- Ba3ZrSn2O9 (P-3m1): PBE G_VRH 88.30 GPa, Hill-averaged Young's modulus 219.0 GPa, c11 257.6 GPa, c12 81.32 GPa, c13 82.15 GPa
- Zn5S3SeTe (C222): PET-OMAD-S (machine-learned potential) G_VRH 29.80 GPa, Hill-averaged Young's modulus 77.80 GPa, highest Gamma-point phonon wavenumber of the calculated cell 312.4 cm⁻¹, energy relative to the Imm2 ordering -1.254 meV per atom
- Bi3N5 (Imm2, No. 44): PET-OMat-S (machine-learned potential) G_VRH 27.33 GPa, Hill-averaged Young's modulus 74.67 GPa, VRH Poisson's ratio 0.366, longitudinal sound speed in the polycrystalline material 3.727 km s⁻¹, transverse elastic wave velocity in the polycrystal 1.714 km s⁻¹, θD from elastic constants 230.4 K
- GaP (gallium phosphide) (P-6m2, No. 187): LDA G_VRH 20.26 GPa, Hill-averaged Young's modulus 53.06 GPa, c11 193.4 GPa, c12 108.8 GPa, c13 24.97 GPa, c33 14.13 GPa; vs observed: GaP (F-43m): shear modulus 56 GPa (polycrystal, 298 K), Young's modulus 140 GPa
- ordered In0.625Ga0.375Se0.625S0.375 (Pm, No. 6): SevenNet-0+D3(BJ) (machine-learned potential) G_VRH 13.92 GPa, Hill-averaged Young's modulus 36.66 GPa, VRH Poisson's ratio 0.317
- HfZrN2 (P-6m2): PET-OMat-S (machine-learned potential) G_VRH 140.5 GPa, Hill-averaged Young's modulus 352.1 GPa, c11 451.0 GPa, c12 143.8 GPa, c13 116.7 GPa, c33 479.0 GPa
- WP (P-6m2): PET-OMat-S (machine-learned potential) G_VRH 145.4 GPa, Hill-averaged Young's modulus 360.8 GPa, c11 362.1 GPa, c12 122.0 GPa, c13 155.1 GPa, c33 542.4 GPa
- Ba2PdH6 (Cmce): PET-MAD-S 1.6 (machine-learned potential) G_VRH 23.19 GPa, Hill-averaged Young's modulus 56.23 GPa, VRH Poisson's ratio 0.212, longitudinal sound speed in the polycrystalline material 3.544 km s⁻¹, transverse elastic wave velocity in the polycrystal 2.142 km s⁻¹, θD from elastic constants 291.6 K